{"formula": "K3NaMo2O8", "sg": "P-3m1", "case": "S substituting for O (3-fold site), 1 in 24", "xc": "DFT (PBEsol)", "substitutional energy [eV]": 2.22}
{"formula": "Rb2PdH2", "sg": "I4/mmm", "xc": "PET-OMat-S (machine-learned potential)", "lowest ω_opt(Γ) (< 0 if imaginary) [1/cm]": 45.09}
{"formula": "MgZrCo2", "sg": "Fm-3m", "case": "(110) surface, 6.5 Å film", "xc": "HSEsol+SOC", "N(E) within ~0.2 eV of EF [states/eV per atom]": 0.584}
{"formula": "Ba2CaNbO6", "sg": "C2/m", "xc": "r2SCAN meta-GGA", "N(E) within ~0.2 eV of EF [states/eV per atom]": 0.932}
{"formula": "CsRbInBr5", "sg": "Pmmm", "xc": "PBEsol+D3", "remark": "doubtful: the cell and its end members may not have kept one structure", "ΔH_mix relative to Cs2InBr5 (P4/mmm) and Rb2InBr5 (P4/mmm) [meV per atom]": 0.096}
{"formula": "CaPdBi", "case": "thin film exposing the (110) face, ≈7 Å thick, Ca → Sr substitution at the outermost Ca sites", "xc": "HSE06 hybrid DFT", "remark": "doubtful", "N(E) within ~0.2 eV of EF [states/eV per atom]": 0.592}
{"formula": "Rb2H2Te", "sg": "C2/c", "xc": "DFT (PBEsol)", "remark": "doubtful", "hole eff. mass (directional harmonic avg.) [m_0]": 2.733}
{"formula": "Y5Si3", "sg": "P63/mcm", "case": "Re substituting for Si, 1 in 12", "xc": "AM05", "remark": "doubtful: it includes the strain energy of another functional's geometry", "substitutional energy [eV]": 2.95}
{"formula": "TiMnCu4In2", "sg": "P4/mmm", "xc": "r2SCAN meta-GGA", "N(E) within ~0.4 eV of EF [states/eV per atom]": 0.371, "spin polarization near the Fermi level [%]": 8.45, "max. atomic spin moment ms [μ_B]": 3.956}
{"formula": "(100) SrNi2Ga2 surface", "sg": "P4/nmm", "case": "d_slab = 4.2 Å", "xc": "r2SCAN meta-GGA", "remark": "doubtful", "N(E) within ~0.2 eV of EF [states/eV per atom]": 0.440}
{"formula": "Sc4C2F3", "case": "P substitutional on C in a sheet, site fraction 1/8", "xc": "DFT-LDA", "remark": "doubtful", "electron work function [eV]": 4.31}
{"formula": "TiNbRu6", "sg": "P4/mmm", "xc": "DFT (PBEsol)", "N(E) within ~0.4 eV of EF [states/eV per atom]": 1.165}
{"formula": "BaAg2BSe4", "sg": "I-42m", "xc": "SevenNet-0 (machine-learned potential)", "Hill shear modulus [GPa]": 11.02, "VRH Young's modulus [GPa]": 30.24, "C11 [GPa]": 58.73, "C12 [GPa]": 44.95, "C13 [GPa]": 30.32, "C33 [GPa]": 42.17}
{"formula": "(010) Y4CuIn surface", "sg": "P21/m", "case": "d_slab = 3.5 Å", "xc": "r2SCAN meta-GGA", "average nearest-neighbor distance [Å]": 2.809, "vertical distance between the film's topmost and bottommost nuclei [Å]": 3.102, "min. internuclear distance [Å]": 2.652}
{"formula": "Nb4TeSe3S4", "sg": "Pm", "xc": "SCAN+rVV10", "remark": "doubtful: it includes the strain energy of another functional's geometry", "ΔH_mix relative to NbSeS (R3m) and NbTeS (R3m) [meV per atom]": -4.079}
{"formula": "(110) Sc2PdCu surface", "sg": "P4/mmm", "case": "d_slab = 4.6 Å", "xc": "DFT (PBEsol)", "N(E) within ~0.2 eV of EF [states/eV per atom]": 0.911}